| Compound | Symmetry | Theory | Remark | Result |
|---|---|---|---|---|
| AlAuTi | P-6m2 | EAM (force field) | doubtful: it relaxed to a cell whose proportions differ from the given one's by over 8% | Debye temperature derived from elastic moduli 212.9 K |
| TaScY | I4mm | DFT (PBEsol) | - | Debye temperature derived from elastic moduli 231.0 K |
| SnZnSe | P3m1 | DFT (PBEsol) | - | Debye temperature derived from elastic moduli 236.0 K |
| Sc2CuAgS4 | I-42m | DFT (r2SCAN) | - | Debye temperature derived from elastic moduli 227.5 K |
| ordered PbSe0.5S0.5 | C2/m | DFT (PBEsol) | - | Debye temperature derived from elastic moduli 217.0 K |
| InSc2N3 | Immm | DFT (r2SCAN) | - | Debye temperature derived from elastic moduli 693.5 K |
| Mo2Ta2CN3 | Pm | DFT (PBEsol) | - | Debye temperature derived from elastic moduli 674.0 K |
| GaAl5Sb6 | Pmm2 | PET-OMAD-S (machine-learned potential) | - | Debye temperature derived from elastic moduli 272.8 K |
| Ti2WHfSi4 | Pm | DFT (PBEsol) | - | Debye temperature derived from elastic moduli 476.0 K |
| Co2GaGe | Fm-3m | DFT (PBEsol) | - | Debye temperature derived from elastic moduli 376.1 K |
| Cu7Co | Fmmm | MACE-MPA-0 (machine-learned potential) | - | Debye temperature derived from elastic moduli 352.9 K |
| ZnMgLi2H6 | R3 | MACE-MPA-0 (machine-learned potential) | - | Debye temperature derived from elastic moduli 477.5 K |
| WVP2 | Pmc21 | DFT (PBEsol) | - | Debye temperature derived from elastic moduli 529.1 K |
| SiGe | Pnnm | PET-OMAD-S (machine-learned potential) | - | Debye temperature derived from elastic moduli 412.2 K |
| HgSiF6 | R-3 | PBEsol+D3 | - | Debye temperature derived from elastic moduli 282.2 K |
| Ag2AlF5 | Immm | DFT (PBEsol) | - | Debye temperature derived from elastic moduli 280.2 K |
| ordered Ga0.8In0.2Sb | Imm2 | DFT (PBEsol) | - | Debye temperature derived from elastic moduli 238.1 K |
| KBrCl2 | R-3m | DFT (LDA) | - | Debye temperature derived from elastic moduli 167.9 K |
| In3TlBr4 | Cmmm | DFT (PBEsol) | - | Debye temperature derived from elastic moduli 114.4 K |
| Ga2AsPSe6Te2 | P1 | PET-MAD-S 1.6 (machine-learned potential) | doubtful: it relaxed to a cell whose proportions differ from the given one's by over 8% | Debye temperature derived from elastic moduli 171.7 K |
| PdZrSrBaO6 | F-43m | DFT (PBEsol) | - | Debye temperature derived from elastic moduli 533.2 K |
| Pb2TlRbCl6 | R3 | DFT (PBEsol) | - | Debye temperature derived from elastic moduli 115.8 K |
| Rh3Cu | I4/mmm | hybrid DFT (HSE06) | - | Debye temperature derived from elastic moduli 443.7 K |
| IrLiTl2Cl6 | I4/m | DFT (PBEsol) | - | Debye temperature derived from elastic moduli 135.4 K |
| PbCa4TeSe4 | I4/m | DFT (PBEsol) | - | Debye temperature derived from elastic moduli 270.8 K |
| Ge3C | P-4m2 | optPBE-vdW | - | Debye temperature derived from elastic moduli 429.6 K |
| TiZn2Se2S2 | Fmm2 | DFT (PBEsol) | - | Debye temperature derived from elastic moduli 242.3 K; hole effective mass (harmonic mean over directions) 0.693 m₀ |
| Li2PbSSe2 | Cmc21 | DFT (PBEsol) | - | Debye temperature derived from elastic moduli 160.1 K |
| Cu2SrSiS4 | I-42m | HISS | - | Debye temperature derived from elastic moduli 301.0 K |
| ZnCu2Br4 | P-42m | AM05 | - | Debye temperature derived from elastic moduli 167.3 K |
| In6As2Se3S | C2 | PET-MAD-S 1.6 (machine-learned potential) | - | Debye temperature derived from elastic moduli 247.1 K |
| CdPdPt | C2/m | DFT (PBEsol) | - | Debye temperature derived from elastic moduli 257.0 K |